First-principles data

An O atom (neighbours Ga at 1.87 Å (which has 5 O), Ga at 1.90 Å (5 O), Zn at 1.93 Å (4 O)) in underdense amorphous InGaZnO₄ of density 5.53 g/cm³ (defect-free, quenched sample 7, 1 eV broadening, energy scale calibrated to ZnO's measured peak) was studied in r2SCAN with a full core hole (remark: such values missed their lab check; a learned potential made the glass), where its E_onset (O K-edge, σ = 0.25 Mb) equals 532.44 eV, its O K-edge XAS centroid (528–548 eV) equals 538.76 eV, its O K-edge XAS peak position (1st of 2 peaks) equals 534.9 eV and its O K-edge NEXAFS peak energy (2nd peak out of 2) equals 538.8 eV.